With LAK on r2SCAN geometries, we obtain for an O atom (bonded to 2 In and 2 Zn at 1.96 to 2.42 Å) in am-InGaZnO4 (pristine, quenched model 3) (remark: such values missed their lab check; a learned potential made the glass) a quadrupole coupling C_Q of ¹⁷O of 2.87 MHz.